Calculated properties

| formula | space group | case | theory | DOS near EF (about ±0.4 eV) [states/eV per atom] |
|---|---|---|---|---|
| Ti2IrPtSi4 | Pm | +1.5% biaxial strain in the (100) plane, indexed on the ordered cell | PBE | 0.475 |